PBEsol gives CHf3N2 [Immm] an electrical resistivity at 300 K of 11.1 μΩ-cm.
PBEsol predicts that AuBa4 [Pm-3m] (remark: doubtful) has an electrical resistivity at 300 K of 45.3 μΩ-cm.
r2SCAN predicts that GaIrSrZn [R3m] has an electrical resistivity at 300 K of 33.5 μΩ-cm.
r2SCAN predicts that Cu6SnGe [P-6m2] has an electrical resistivity at 300 K of 8.3 μΩ-cm.
PBEsol predicts that As2LaNi2Zn [P-3m1] (at the lattice parameters of MgLaNi2As2) has an electrical resistivity at 300 K of 68.3 μΩ-cm.
PBEsol predicts that AgBa2CaSr [P4/mmm] has an electrical resistivity at 300 K of 45.4 μΩ-cm.
PBEsol predicts that Al2BaPtSi [I4mm] has an electrical resistivity at 300 K of 24.8 μΩ-cm.
PBEsol gives AuCa2Pd [Fm-3m] an electrical resistivity at 300 K of 11.9 μΩ-cm.
PBEsol predicts that La3P2S [P-3m1] has an electrical resistivity at 300 K of 21.2 μΩ-cm.
r2SCAN predicts that AlPdZr [P6_3/mmc] (at the lattice parameters of ZrNiAl) has an electrical resistivity at 300 K of 25.0 μΩ-cm.
PBEsol gives Cu4In2TiZr [P4/mmm] an electrical resistivity at 300 K of 19.2 μΩ-cm.
PBEsol predicts that Al2BaCu [R-3m] has an electrical resistivity at 300 K of 31.3 μΩ-cm.
r2SCAN predicts that HfNiPtPd [Pmmm] has an electrical resistivity at 300 K of 10.9 μΩ-cm.
PBEsol gives Au2LaP2Sr [P-3m1] an electrical resistivity at 300 K of 74.1 μΩ-cm.
r2SCAN predicts that GaLaPd2 [R-3m] (at the lattice parameters of LaPd2Sn) has an electrical resistivity at 300 K of 28.2 μΩ-cm.
PBEsol gives TaZrCN [R3m] an electrical resistivity at 300 K of 15.9 μΩ-cm.